| Crystal | Space group | Functional | Enthalpy of formation [eV/atom] |
|---|---|---|---|
| ZrCuSi2 | P4/nmm | DFT-PBEsol | -0.61 |